DFT results

Q: What does r2SCAN+rVV10 give for the band of the twist of NH2 bonded to Hf and Si (mixed with the rock of NH2 bonded to Hf and Si; one mode per cell) at the reacting site after the step N-H* + Hf(NEtMe)4 → N-Hf(NEtMe)3* + HNEtMe on α-cristobalite SiO2(101) with a surface NH2 density of 4.9 nm⁻² (slab model with a cell area of 1.6 nm²) (remark: one of several forms of this termination; the product may have lower forms)?
A: The portion of the band attributable to the stated motion is 63 %.

Task: estimate the r2SCAN on r2SCAN+rVV10 geometries result for a free-standing Hf0.5Zr0.5O2 slab (parent phase: monoclinic P21/c, orientation: (001), cation layers: 6) (1 HCl adsorbed on each side of the slab per 27 Å² cell, alternating Hf and Zr cation planes) (remark: not checked against measurements; sensitive to the arrangement of H).
Answer: magnitude of the vacuum-level offset between the two faces 0.67 eV

Task: estimate the transition-state theory on rev-vdW-DF2//r2SCAN+rVV10 result for the reaction SiHCl3(g) → SiCl3* + H* (dissociative adsorption) at the two atoms of one dimer (bare Si and bare Si) on otherwise Cl-covered Si(001)-2×1 (2.36 nm² cell) (remark: r2SCAN+rVV10 missed its lab check on barriers).
Answer: log10 of the gas-surface reaction rate per available site (s⁻¹) at a reactant partial pressure of 1 Torr and 400 °C 0.0, log10 of the gas-surface reaction rate per available site (s⁻¹) at a reactant partial pressure of 1 Torr and 600 °C 0.3, log10 of the gas-surface reaction rate per available site (s⁻¹) at a reactant partial pressure of 1 Torr and 800 °C 0.6, log10 of the gas-surface reaction rate per available site (s⁻¹) at a reactant partial pressure of 1 Torr and 1000 °C 0.8, base-10 log of the elementary-step rate constant, in s⁻¹, from the adsorbed initial state at 400 °C 6.9 and base-10 log of the elementary-step rate constant, in s⁻¹, from the adsorbed initial state at 600 °C 8.1

Q: What does LAK on r2SCAN geometries give for an O atom (bonded to 1 In and 2 Ga; 3.15 Å from the defect) at interstitial H (charge +1; as a hydroxyl; nearest metals Ga at 2.4 Å, Zn at 2.4 Å, In at 3.1 Å, Ga at 3.3 Å and Ga at 3.3 Å) in low-density amorphous structure of InGaZnO4 at 5.24 grams per cubic centimetre (remark: such values missed their lab check; a learned potential made the glass)?
A: The oxygen-17 quadrupolar coupling C_Q is 5.02 MHz.